Simulation summary

- a-InGaZnO (In:Ga:Zn = 1:1:4), O atom (bonded to 1 In, 1 Ga and 1 Zn; 3.22 Å from the defect) at an O vacancy (charge 0; the missing O was bonded to 1 In and 3 Zn; nearest metals Zn at 1.5 Å, Zn at 1.6 Å, Zn at 1.6 Å, In at 2.4 Å and Zn at 3.6 Å): LAK on r2SCAN geometries (remark: such values missed their lab check; a learned potential made the glass) ¹⁷O C_Q 3.32 MHz
- amorphous GeSe2, reaction Ge-Se + H2O → Ge-OH + H-Se of one molecule with one Ge-Se bond, at one 2.4 Å bond picked for a low product, with the attacked Ge bonded to 4 Se, and the leaving Se to 1 Se and 1 Ge at an angle of 108° to the bond: PBE0-D3(BJ) on r2SCAN+rVV10 geometries (remark: the same calculation in r2SCAN+rVV10 missed its lab check on reaction energies; a learned potential made the glass) energy of the product minus that of the free molecule plus the empty glass -0.20 eV
- HCOOH* → COOH* + H* on EtCp-precovered Ru(10-15) (1.8 EtCp/nm²), lateral cell area: 1.69 nm²: optB88-vdW//rev-vdW-DF2 (remark: the same calculation in rev-vdW-DF2 missed its lab check on clean surfaces' barriers; any barrier to entering the layer is left out; the saddle is mainly another motion than the bond's breaking) apparent activation barrier, referenced to the gas-phase reactant -1.17 eV
- reaction SiH$_{3}$Cl* → SiH$_{3}$* + Cl* on Si-terminated tetragonal MoSi$_{2}$(112) precovered with 1.8 C$_{6}$H$_{6}$ per nm², lateral cell area: 1.65 nm²: r2SCAN+rVV10//rev-vdW-DF2 (remark: the same calculation in rev-vdW-DF2 missed its lab check on clean surfaces' barriers) barrier height from the adsorbed reactant to the transition state 0.76 eV, apparent activation barrier, referenced to the gas-phase reactant 0.34 eV